NaNbO3 (space group R3c), at 600 K; r2SCAN; frequency below which heat is carried in 100 nm grains (50%): 102 cm-1; frequency below which heat is carried in 100 nm grains (90%): 399 cm-1
germanium triphosphide (space group R-3m); r²SCAN+SOC (remark: The undoped crystal's own electrons and holes change the coefficient by 10 μV/K or more up to 10²¹ per cm³ at 300 K, up to 10²¹ at 600 K and up to 10²¹ at 900 K, and the second set's often at heavier doping and lower temperature too. Those values hang on the overlap, and on giving electrons and holes the same relaxation time. r2SCAN can close a real gap. HSE06 gives these bands no gap); undoped conductivity over relaxation time (a, 300 K): 300 ×10¹⁸ per Ω m s; undoped conductivity over relaxation time (a, 600 K): 300 ×10¹⁸ per Ω m s; undoped conductivity over relaxation time (a, 900 K): 300 ×10¹⁸ per Ω m s; undoped conductivity over relaxation time (c, 300 K): 540 ×10¹⁸ per Ω m s; undoped conductivity over relaxation time (c, 600 K): 540 ×10¹⁸ per Ω m s; undoped conductivity over relaxation time (c, 900 K): 540 ×10¹⁸ per Ω m s
Ag2HgSnTe2S2 (space group Fmm2); r²SCAN+rVV10; states at Fermi level with spin-orbit coupling: 0.00 per eV per atom
ordered Zr0.5Ti0.5N (space group P4/mmm); r2SCAN; rms displacement along one axis at 0 K (Zr): 0.031 Å; rms displacement along one axis at 0 K (Ti): 0.045 Å; rms displacement along one axis at 0 K (N): 0.052 Å
C15 Laves phase BaPd2 (space group Fd-3m); r2SCAN (remark: without LO-TO splitting); highest zone-center phonon frequency: 184 cm⁻¹
Sr3MoO6 (space group C2/m), p-type carriers; HSE06+SOC; Seebeck coefficient at 300 K (doping 1e+18 per cm³): 646 μV/K; Seebeck coefficient at 300 K (doping 1e+19 per cm³): 449 μV/K; Seebeck coefficient at 300 K (doping 1e+20 per cm³): 263 μV/K; Seebeck coefficient at 300 K (doping 1e+21 per cm³): 139 μV/K
titanium niobium oxide (space group Cm), p-type carriers; r²SCAN+SOC (remark: The holes are so heavy that they may hop rather than move in bands, which the calculation assumes); Seebeck coefficient at 900 K (doping 1e+18 per cm³): 769 μV/K; Seebeck coefficient at 900 K (doping 1e+19 per cm³): 570 μV/K; Seebeck coefficient at 900 K (doping 1e+20 per cm³): 372 μV/K; Seebeck coefficient at 900 K (doping 1e+21 per cm³): 170 μV/K
Ba3SrN2F2 (space group Cm); r2SCAN; elastic constant (C11): 74.1 GPa; elastic constant (C12): 34.3 GPa; elastic constant (C13): 34.7 GPa; elastic constant (C22): 98.0 GPa; elastic constant (C23): 36.3 GPa; elastic constant (C33): 92.8 GPa